| compound | symmetry | case | theory | remark | result | observed |
|---|---|---|---|---|---|---|
| gaseous GeOCl2 | - | name: dichlorooxogermanium | ωB97M-V//ωB97X-D3(BJ) | - | vertical ionization energy 10.81 eV | - |
| Si0.5Ge0.5(100)-(2×1), with one H on each dimer atom | - | O atom (in C3H7O2; bonded to C, and to Si of the surface) of reacted EtCOOH (turned into C3H7O2 (with H from the slab, on Si)), coverage 0.82 per nm² | PBEsol ΔSCF on r²SCAN+rVV10 geometries | not checked against measurements; one random arrangement of the alloy; other products may be lower | core-level O 1s binding-energy shift (relative to O bonded to C in gaseous EtCOOH) -1.68 eV | - |
| α-aluminium oxide | - | nitrogen–nitrogen defect pair (N(O)–N(O)), charge +1, spin 1/2, about C1 symmetry, nucleus: Al with 5 O at 1.84 to 1.98 Å and 1 N at 2.00 Å, 2.83 Å from the atom with the most spin | PBEsol on HSE06 geometries | - | ²⁷Al nuclear quadrupole coupling constant (NQCC) 2.74 MHz; net spin within the atom's Voronoi cell 0.033 electrons | - |
| clean (110) surface of molybdenum | - | reaction Mo(MeCp)(CO)2(NO) → Mo(MeCp)(CO)2* + NO* (Mo(MeCp)(CO)2(NO) = dicarbonyl(methylcyclopentadienyl)(nitrosyl)molybdenum), 1.12 nm² cell | optB88-vdW//r²SCAN+rVV10 | r2SCAN+rVV10 missed its lab check on barriers | transition-state level, with the zero of energy at the separated reactants -4.36 eV | - |
| beta-trisilicon tetranitride | - | substitutional niobium on the silicon site (Nb(Si)), net spin 1 μB at charge 0 and 2 μB at charge -1 | HISS | this method missed its lab check | acceptor ionization energy (0/-) 4.34 eV; acceptor level (0/-) below E_c 2.29 eV | - |
| hcp Ru(10-10) with one surface Ru vacancy per cell | - | cut with its top layer 0.78 Å above the next, 92 Å² surface cell | PBEsol + Boltzmann transport | the same calculation in r2SCAN missed its lab check | drift-momentum loss fraction 1 − p on electron scattering (specular = 0) 0.679; surface-scattering contribution to the resistivity–thickness product per surface, thick-film limit, averaged over current directions 4.61 μΩ cm nm; resistivity size-effect coefficient per surface, Δρ × t, thick-film limit, transport along [1-210] 6.00 μΩ cm nm; resistivity size-effect coefficient per surface, Δρ × t, thick-film limit, transport along [0001] 3.21 μΩ cm nm; per-defect diffuse scattering cross section 21.7 Å²; ρt (defective) − ρt (clean), scaled to an areal defect density of 1 nm⁻² 1.47 μΩ cm nm | - |
| oxidation of the Ge–H bond in the SiGe cluster model Ge(SiH3)2F–H by H2O2 in aqueous solution | - | 3 further explicit waters, etchant at 1 mol/L, multistep oxidation | PBE0-D3(BJ)/SMD//B3LYP-D4 | this method missed its lab check; ωB97M-V's barriers for Ge and SiGe are far above those from measured etch rates | ΔG‡(25 °C, largest rise from reactants or any earlier minimum) 128.9 kJ/mol; log10 of the pseudo-first-order Eyring rate constant per bond in s⁻¹ at 25 °C and 1 mol/L etchant -9.8 | - |
| Cl/Si(100) at a coverage of 10.2 atoms/nm² (starting from the clean p(2×2) buckled-dimer surface) | - | one impact of a neutral 25 eV Ar atom, incident along the normal, aimed at a point 0.1 Å from the highest Si atom, on a line that passes 1.85 Å from Cl 1.0 Å above the top and 0.10 Å from Si at the top, slab at 0 K | DFT (r2SCAN) | not checked against measurements; one trajectory, not a mean | energy of the relaxed post-impact slab and all outgoing species at rest, relative to the initial slab plus the isolated projectile 1.63 eV | - |
| gaseous InCl2(StBu) | - | - | PBE0-D3(BJ) | - | molecular dipole moment 3.84 D; HOMO level -7.55 eV; calculated HOMO-LUMO separation 5.37 eV; ZPVE 330.5 kJ/mol; S°_298 460 J/(mol K); harmonic wavenumber of the strongest infrared band 1183 cm^-1 | - |
| NiAs-type PtPb | - | - | DFT (PBEsol) | - | unit-cell parameter a 4.2976 Å; lattice parameter c 5.4781 Å | a = 4.258, c = 5.467 Å (anti-NiAs type, 298 K) |
| borophosphosilicate glass with three B and two P to 14 Si (modelled as Si28B6P4O75) | - | reaction P-O + H2 → P-H + H-O of one molecule with one P-O bond, at one 1.56 Å bond picked for a low transition state, with the attacked P bonded to 4 O, and the leaving O to 1 P and 1 Si at an angle of 152° to the bond, with the molecule beside it, before it reacts | r²SCAN+rVV10 | the glass is a bond-switching model | QTAIM charge of the attacked P center 3.78 e; leaving O Bader charge -1.62 e; net atomic charge of the molecule's attacking H from Bader analysis -0.08 e; net atomic charge of the transferred H from Bader analysis 0.09 e | - |
| surface-bound Mo(NH)Cl2 on (001)-oriented, Mo/N-terminated beta-phase Mo2N | - | - | optB88-vdW//rev-vdW-DF2 | the same calculation in rev-vdW-DF2 missed its lab check | energy of formation from Mo(s), HCl(g), NH3(g) and H2(g) -3.55 eV | - |
| surface reaction SiH4(a) → SiH3(a) + H(a) on the Si termination of CoSi2(111) in the presence of 16.1 preadsorbed Si atoms per nm² | - | 1.12 nm² cell | harmonic transition-state theory on optB88-vdW//rev-vdW-DF2 | the same calculation in rev-vdW-DF2 missed its lab check on clean surfaces' barriers | lg(k_fwd/s⁻¹) at 200 °C 4.8; lg(k_fwd/s⁻¹) at 300 °C 5.9; lg(k_fwd/s⁻¹) at 400 °C 6.7; log10 of the reverse rate constant in s⁻¹ at 300 °C, per site at unit coverages -0.8; log₁₀ of the surface reaction probability per collision from the gas phase at 300 °C -5.7 | - |
| monoclinic gallia | - | calcium hopping between interstitial positions, path: the lowest for long-range travel along one line, charge +2 | DFT (r2SCAN) | not checked against measurements | migration energy barrier 0.90 eV | - |
| two-atom system of uncharged Cu and Ag in free space | - | lowest electronic state found, head-on collision, by centre-of-mass energy | scalar-relativistic PBE0 | not checked against measurements | minimum interatomic separation R_min in a collision at 1 eV 1.849 Å; minimum interatomic separation R_min in a collision at 3 eV 1.745 Å; minimum interatomic separation R_min in a collision at 10 eV 1.561 Å; minimum interatomic separation R_min in a collision at 30 eV 1.345 Å; minimum interatomic separation R_min in a collision at 100 eV 1.083 Å; minimum interatomic separation R_min in a collision at 300 eV 0.841 Å | - |
| Ge(100)-2×1:H, with a single H on every dimer atom | - | SiH2Cl2 adsorbed, 1.28 nm² cell | ωB97M-V//r²SCAN+rVV10 | not checked against measurements | adsorption energy for molecular (undissociated) adsorption, negative if favorable -0.41 eV | - |
| Sc-doped m-ZrO2 (P21/c), 6.25 cat% Sc, with 1.56% compensating O vacancies | - | clamped to the polar phase's (001) plane at 0% biaxial strain, in its own lowest orientation, one quasi-random Zr30Sc2O63 cell | r²SCAN+rVV10 | - | effective coordination number of Sc 6.2; mean bond length around Sc 2.128 Å; effective coordination number of Zr 6.6; mean bond length around Zr 2.137 Å; effective coordination number of O 3.4; mean bond length around O 2.137 Å | - |
| monoclinic hafnium dioxide | #14 | substitutional strontium on the hafnium site (Sr(Hf)), net spin 1 μB at charge +1 and 0 μB at charge 0, in a metastable form at charge 0 | DFT (r2SCAN) | the host also self-traps holes; from an extrapolated curve; such barriers missed their lab check, and real ones can be far lower | ΔE_b for hole capture, q = 0 (classical, from potential energy curves along the configuration coordinate) 0.16 eV; nonradiative hole capture barrier in the Marcus approximation, charge state 0 before capture 0.22 eV | - |
| single Sn atom on freestanding pristine monolayer PtSe2 in the 1T phase | - | - | rev-vdW-DF2 on r²SCAN+rVV10 geometries | not checked against measurements; a trap on the path costs more to leave | barrier to cross the sheet from its landing position 1.55 eV | - |
| two-atom system of uncharged I and Xe in free space | - | lowest electronic state found, spin-unrestricted | scalar-relativistic r²SCAN | - | number of unpaired electrons (n_α − n_β) at r = 0.35 Å 1; number of unpaired electrons (n_α − n_β) at r = 0.4 Å 1; number of unpaired electrons (n_α − n_β) at r = 0.45 Å 1; number of unpaired electrons (n_α − n_β) at r = 0.5 Å 1; number of unpaired electrons (n_α − n_β) at r = 0.7 Å 1; number of unpaired electrons (n_α − n_β) at r = 0.8 Å 5 | - |
| gaseous GaHF2 | - | name: difluorohydridogallium | r²SCAN-D4//ωB97X-D3(BJ) | this method's mean absolute error is over its lab check's limit | vertical ionization energy 12.69 eV | - |
| hydroxylated wz-ZnO(0001) (5.6 μ-OH nm⁻²) | - | surface Zn atom (bonded to 3 O, and to O of the adsorbate; 1.2 Å below the adsorbate-free surface's top heavy atom) beside reacted EtOH (split into C2H5O (on Zn) and H (on O)), coverage 0.92 per nm² | PBEsol ΔSCF on r²SCAN+rVV10 geometries | the slab has an unscreened polarization field; the slab's own field lowers the top's lines by roughly 0.2 eV against the substrate's; its calibration, in a metal, may not carry over; other products may be lower | Zn 2p3/2 XPS binding energy referred to the vacuum level of the surface before adsorption and calibrated to a single measured peak 1024.14 eV | - |
| tetragonal strontium titanium oxide | #140 | strontium vacancy (V(Sr)), charge -1, spin 1/2, about C1 symmetry, nucleus: Sr with 12 O at 2.62 to 2.87 Å, 2.72 Å from the atom with the most spin | PBEsol on HSE06 geometries | this charge is never the stable one; some of the distortion may be the host's own; the isotropic part lacks core polarization | a_iso(⁸⁷Sr) 1.47 MHz; ⁸⁷Sr anisotropic hyperfine coupling b (A∥ = a + 2b) 0.01 MHz | - |
| c-indium sesquioxide | - | vacancy–hydrogen defect pair (V(In)–H(i)), charge -1, spin 1/2, on the In site with 6 O at a mean 2.19 Å, about C1 symmetry, nucleus: In with 6 O at 2.06 to 2.29 Å, 2.29 Å from the atom with the most spin | PBEsol on HSE06 geometries | this charge is never the stable one; the sign means little, as η is near 1 | e²Qq/h of ¹¹⁵In 171 MHz | - |
| a-GaZnO (Ga:Zn = 5:1) | - | Ga atom (bonded to 4 O at 1.83 to 1.92 Å), defect-free, quenched sample 2 | LAK on r²SCAN geometries | such values missed their lab check; a learned potential made the glass | quadrupole interaction constant C_Q of the ⁷¹Ga nucleus -11.3 MHz | - |
| distorted, bare (100) slab of cubic TaN | - | surface Ta atom (bonded to H and 5 N, and to Si of the adsorbate; 0.4 Å below the adsorbate-free surface's top heavy atom) beside reacted SiH3(NiPr2) (split into C6H16NSi (on N and Ta) and H (on Ta)), coverage 0.65 per nm² | r²SCAN ΔSCF on r²SCAN+rVV10 geometries | its lab check passed, but had no case like this; the thin slab distorts; the surface is metastable, as it has a lower form; the slab is probably too thin, so it may be 0.4 eV off; its calibration, in a metal, may not carry over; other products may be lower | Ta 4f7/2 XPS peak position on a Fermi-referenced binding-energy scale calibrated with one measured line 23.70 eV | - |
| the (211) twin boundary in rutile SnO2 | - | - | DFT (r2SCAN) | not checked against measurements | work of separation (W_sep) 2.61 J/m2 | - |
| Cl substituting for Cu at the coincidence interface of Al-terminated θ-CuAl2(001) with TiN(001) | - | substituting for Cu 1.3 Å from the interface plane, one solute atom per 0.72 nm², matched at 1:4 surface cells, rotated by 0°, TiN strained by 0.3% and 0.3% | DFT (r2SCAN) | not checked against measurements; an idealized interface, with no sites tried inside the TiN; the solute relaxes over 1 Å off that site | energy of the segregated solute minus that of the solute on a substitutional site in bulk CuAl2 -1.04 eV | - |
| gaseous Si(NMe2)2(OiPr) | - | name: bis(dimethylamido)(isopropoxo)silicon | ωB97M-V without VV10//ωB97X-D3(BJ) | - | electric dipole moment 0.83 D | - |
| cubic ruthenium monoaluminide | #221 | (210) face, 16.0 Å slab, relaxed in the 1×1 cell, cut between atomic planes 0.67 Å apart, with Ru outermost on one side and Al on the other, on the side cut with Al outermost, for the outermost Al atom | DFT (r2SCAN) | r2SCAN probably overstates the clean faces' magnetism | outward displacement from the ideal bulk position -0.17 Å; lateral displacement relative to the bulk-terminated position 0.21 Å; Bader charge 1.49 e; nearest Al–Ru separation 2.459 Å; on-site magnetic moment m 0.00 μ_B | - |
| rutile TiO2 with 2 Al for Ti and 1 O vacancy in 8 formula units | - | lowest arrangement found, (101) film at +1% biaxial strain, space group P1 | DD-PBE0 on r²SCAN+rVV10 geometries | not checked against measurements | calculated band gap 3.78 eV | - |
| [Ni(C4H3O6)(H2O)3]− in water | - | octahedral, triplet, ligand bound by 1 alcohol O and 2 carboxyl O, protonated at alcohol O; ligand, in any protonation state: L-tartrate | B3LYP-D4/C-PCM with no outer waters | - | highest harmonic vibrational frequency 3826 cm^-1 | - |